DFT results

HISS gives the (110) surface of Sr2PdAg (space group Fm-3m) (13.2 Å film) a work function φ of 2.6 eV.
PBEsol gives the Ni(Au) defect in β-AuTi3 (space group Pm-3n) (25% Ni doping) a density of states N(E) averaged over approximately E_F ± 0.4 eV of 1.139 states/eV per atom.
BEEF-vdW gives francium lithium magnesium telluride (FrLiMgTe2) (space group I-4m2) a m_h* (harmonic average over directions) of 0.696 m₀.
PBEsol gives the V(Ga)[0] defect (site 7 of 7) in ordered In0.125Ga0.875P0.125Sb0.875 (space group Cm) (32-atom host supercell) (remark: doubtful: it relaxed to a cell whose proportions differ from the given one's by over 8%) a calculated ε(lowest unoccupied) − ε(highest occupied) of 0.000 eV.
r²SCAN predicts that the (100) facet of lithium copper oxide (Li5CuO4) (space group P-1) (thickness t = 6.6 Å) has a surface energy σ of 0.7 J m⁻².
HISS gives the (100) surface of SrPdZnGa2 (space group I-4m2) (4.4 Å film) a calculated band-gap energy of 0.0 eV.
TM gives a neutral O vacancy (site 5 of 5) in Sc2HfSiO7 (space group Cm) (44-atom cell) a calculated widest DOS gap near the Fermi level E_F of 2.745 eV and a calculated ε(lowest unoccupied) − ε(highest occupied) of 1.610 eV.
HSE06 predicts that the I(Te) defect (site 1 of 2) in ordered Cd0.125Zn0.875S0.75Te0.25 (space group P3m1) (16.7% I doping) has a calculated ε(lowest unoccupied) − ε(highest occupied) of 0.000 eV.
HSE06 predicts that the V(Pd)[0] defect (4-fold site) in lanthanum palladium silver phosphide (La2Pd3AgP4) (space group P-4m2) (40-atom supercell, elemental reference states) (remark: doubtful: it includes the strain energy of another functional's geometry) has a formation energy E_f of 1.6 eV.
HSE06 predicts that the Ru-Rh-Co compound RuRh2Co (space group P4/mmm) has a density of states N(E) averaged over approximately E_F ± 0.2 eV of 0.575 states/eV per atom, a spin polarization ratio near the Fermi energy of -27.69 % and a maximum local spin moment of 2.378 μB.
PBEsol predicts that a neutral H interstitial in Na10SrSn12 (space group I-43m) (46-atom cell, from the pure elements) (remark: doubtful) has a formation energy E_f of 0.8 eV.
r2SCAN+SOC predicts that the (10-10) facet of Mg-Pt-Ag compound Mg6Pt2Ag (space group P-3m1) (thickness t = 8.0 Å) has a work function φ of 3.8 eV.
HSE06 gives the (010) facet of lithium barium zirconium sulfide (Li2Ba2ZrS5) (space group C2/m) (thickness t = 4.0 Å) an electron affinity χ of 2.4 eV.
MS0 predicts that the Sr-Cu-Zn compound Sr3Cu3Zn8 (space group Immm) (remark: doubtful: it includes the strain energy of another functional's geometry) has a formation energy of -0.2 eV per atom.
LDA predicts that the N(C) defect (site 1 of 2) in ordered Ge0.5Si5.5C (space group Cm) (substituted fraction x = 1/6) has a density of states N(E) averaged over approximately E_F ± 0.4 eV of 0.086 states/eV per atom.
EAM (force field) predicts that the Ag-Cu compound AgCu3 (space group P4/nmm) has a cell volume per atom of 13 A^3/atom.
mBEEF predicts that the (110) facet of Ni-Cu compound Ni3Cu (space group P4/mmm) (thickness t = 3.5 Å) has a work function φ of 4.8 eV.
HISS gives the C(Ni)[0] defect in calcium nickel silver carbide (Ca2NiAgC) (space group P4/mmm) (30-atom host supercell) a density of states N(E) averaged over approximately E_F ± 0.4 eV of 0.289 states/eV per atom.
HSE06 gives the (110) facet of Pd-Au-Cu compound Pd2Au2Cu (space group C2/m) (thickness t = 7.1 Å) a density of states N(E) averaged over approximately E_F ± 0.2 eV of 0.293 states/eV per atom.
r2SCAN+rVV10+SOC gives the (100) facet of rubidium calcium bromide (Rb2CaBr4) (space group C2/m) (thickness t = 12.2 Å) an electron affinity χ of 1.4 eV.
MACE-MPA-0 (machine-learned potential) predicts that calcium lead tin oxide (CaPbSn2O6) (space group Amm2) has a bulk modulus B of 75 GPa.
HSE06 predicts that a neutral As-on-P antisite (next to 4 In) in In5GaP2As4 (space group P3m1) (36-atom cell) has a calculated widest DOS gap near the Fermi level E_F of 0.448 eV and a calculated ε(lowest unoccupied) − ε(highest occupied) of 0.448 eV.
HSE06 predicts that the (001) facet of calcium platinum silicide (CaPtSi) (space group P213) (thickness t = 12.6 Å) has a density of states N(E) averaged over approximately E_F ± 0.2 eV of 0.365 states/eV per atom.
HSE06 gives the ordered Zr0.5Ti0.5As(11-20) surface (space group P63mc) (thickness t = 3.7 Å) a work function φ of 4.5 eV.